C12H16N4NiO4S (C2/c); r2SCAN+rVV10; mean spins with what they induce (Ni) 2 μB
Sm(IO3)3·2H2O (P-1, triclinic); r2SCAN+rVV10; elastic constant (C11) 93.9 GPa; elastic constant (C12) 18.4 GPa; elastic constant (C13) 19.3 GPa; elastic constant (C22) 49.5 GPa; elastic constant (C23) 9.0 GPa; elastic constant (C33) 64.3 GPa